{"compound": "CCHCHCCHC adsorbed on Ru(0001)", "method": "r2SCAN+rVV10//rev-vdW-DF2", "remark": "the same calculation in rev-vdW-DF2 missed its lab check", "formation energy (reference species: CH4(g), H2(g)) [eV]": 5.91}